Computed values

In3Al2P3Sb2 [Cm, #8], (010) face, 4.2 Å slab by r2SCAN → EA 3.54 eV
Ni2Si [P-62m], Al substituting for Si (11-fold site), 1 in 9 by r2SCAN → average DOS within approximately ±0.4 eV of the Fermi level 0.451 states/eV per atom
Sr2As5P [Cm, #8] by HSE06 (remark: doubtful: it includes the strain energy of another functional's geometry) → E_form -0.69 eV per atom
Ti2Mo2Rh [I4/mmm, #139] by PBEsol → elastic stiffness c33 373.1 GPa, elastic stiffness c44 90.37 GPa, Hill-averaged Poisson ratio 0.303, longitudinal acoustic velocity (polycrystalline average) 6.353 km/s, speed of sound (shear waves, polycrystal) 3.374 km/s, Debye temperature from elastic constants 455.7 K
KAuC2 [P4/mmm, #123], (110) face, 12.0 Å slab by BEEF-vdW → γ_surf 0.20 J m-2
V5CrPd2 [P-4m2] by PBEsol → average DOS within approximately ±0.4 eV of the Fermi level 1.324 states/eV per atom, DOS spin polarization near EF -3.02 %, G_VRH 86.39 GPa, isotropic Young's modulus in the Voigt–Reuss–Hill (VRH) scheme 226.8 GPa, highest Γ-point phonon frequency of the simulation cell 281.9 cm^-1, largest single-site spin moment (m_max) 1.169 μB
Ti3IrO [Cmcm, #63], (110) face, 11.4 Å slab by EV93 → average DOS within approximately ±0.4 eV of the Fermi level 0.849 states/eV per atom
cesium bromide, thin film exposing the (10-10) face, ~13 Å thick by HSE06 → theoretical bandgap 4.78 eV
Hg2SeTe [Pmn21, #31], (110) face, 8.0 Å slab by optB88-vdW → theoretical bandgap 1.21 eV
Pt4Cu3AgBi8 [P-3m1, #164] by SOGGA → average DOS within approximately ±0.4 eV of the Fermi level 0.403 states/eV per atom, formation energy referenced to the P-3m1 phases of PtAgBi2 and PtCuBi2 10.97 meV per atom
Hf2TiN2 [C2/m], O substituting for N (next to 5 Hf and 1 Ti), 1 in 12 by optPBE-vdW → average DOS within approximately ±0.4 eV of the Fermi level 0.471 states/eV per atom
TaNbNi2Al4 [Cm, #8] by PET-OMat-S (machine-learned potential) → bulk modulus B 139 GPa
Y3PdZn3Ge2 [P-62m, #189] by HSE06 (remark: doubtful: it includes the strain energy of another functional's geometry) → E_form -0.86 eV per atom
W2TiSi2C5 [R3m], neutral W-on-Si antisite (site 1 of 2), 40-atom cell by HSE06 → average DOS within approximately ±0.4 eV of the Fermi level 0.261 states/eV per atom
Ti3Ir2Sn3 [P-62m, #189] by r2SCAN+SOC → average DOS within approximately ±0.4 eV of the Fermi level 0.691 states/eV per atom
Sb2STe2 [Cm, #8] by rev-vdW-DF2 → unit cell dimension a 7.238 Å, b 4.184 Å, unit cell dimension c 19.66 Å
Cr2Rh [Fd-3m, #227], Mn_Cr, sublattice concentration 1/16 by HSE06 → average DOS within approximately ±0.4 eV of the Fermi level 0.561 states/eV per atom
BaRh3Ge2 [P6/mmm], Al substituting for Ge, 1 in 12 by PBEsol+DMFT → largest screened d-shell local moment in the paramagnetic phase 0.045 μB, max. d-shell μ_inst 1.119 μB
Cu8GaSiGe [Imm2] by r2SCAN → average DOS within approximately ±0.4 eV of the Fermi level 0.261 states/eV per atom, formation energy referenced to the Immm phases of Cu8GaGe2 and Cu8GaSi2 -0.125 meV per atom
Mo3ReSe8 [Imm2, #44], P_Se (site 4 of 4), sublattice concentration 1/16 by LDA (remark: doubtful: it includes the strain energy of another functional's geometry) → substitution energy E_sub -0.17 eV
CoNi3Cu2 [P4mm, #99] by LDA → net magnetization 0.48 μB/atom
In2TeMoO8 [Cmmm, #65], (100) face, 10.1 Å slab by HISS → theoretical bandgap 0.00 eV
Mn3Co [P63/mmc], (0001) surface, 7.8 Å film by LDA → WF 5.31 eV
Mg4TaNbO9 [P3c1, #158] by r2SCAN → CBM effective mass 1.59 m_0
ZrNbNiP [P21/m, #11], (010) face, 7.1 Å slab by PET-OMat-S (machine-learned potential) → γ_surf 2.14 J m-2
L12 NbIr3, Mg_Ir, with 8.33% magnesium by HSE06 → average DOS within approximately ±0.4 eV of the Fermi level 0.337 states/eV per atom
MnGa12 [Im-3, #204], Fe_Mn, sublattice concentration 1/4 by PBEsol (remark: doubtful) → average DOS within approximately ±0.4 eV of the Fermi level 0.343 states/eV per atom, total magnetic moment per cell 0.069 μB, largest single-site spin moment (m_max) 1.888 μB
ilmenite-type zinc metatitanate, Rh_Ti, sublattice concentration 1/8 by PBEsol (remark: doubtful: two programs disagree under PBEsol) → substitution energy E_sub 7.71 eV
AgTlSnF6 [P312, #149] by GW (G0W0 from r2SCAN) → theoretical maximum gap around the Fermi energy 6.194 eV, theoretical energy gap between occupied and unoccupied states 6.194 eV
Cs2TaOCl5 [I4mm, #107], neutral V_O, 36-atom supercell by HSE06 → theoretical maximum gap around the Fermi energy 3.270 eV, largest single-site spin moment (m_max) 0.824 μB
SrHN [I4mm, #107], (110) face, 10.6 Å slab by HLE17 → theoretical direct band gap 1.866 eV
Mg2Cd2S3Se [Cm], (010) surface, 10.3 Å film by HSE06 → theoretical bandgap 3.17 eV